Calculated properties

| Compound | Space group | Functional | N_5d(E_F) of Hf in states/(eV·Hf atom) | N_2p(E_F) of C in states/(eV·C atom) | N_3p(E_F) of P in states/(eV·P atom) |
|---|---|---|---|---|---|
| Hf4C3P | R-3m, rhombohedral | r2SCAN meta-GGA | 0.18 | 0.065 | 0.12 |